{"formula": "monoclinic HfO2", "sg": "P21/c", "case": "Mg on Hf's site next to a vacancy of O, charge -1, spin 1/2, on the O site with 3 Hf at a mean 2.08 Å, about C1 symmetry, nucleus: Hf with 6 O at 2.04 to 2.23 Å, 3.39 Å from the atom with the most spin", "xc": "r2SCAN on HSE06 geometries", "remark": "hardly checked against measurements for such a metal; the orbital term is left out, and may be large; the isotropic part lacks core polarization", "A_iso(¹⁷⁷Hf) [MHz]": 124, "b(¹⁷⁷Hf) in A∥ = a + 2b [MHz]": 10.1}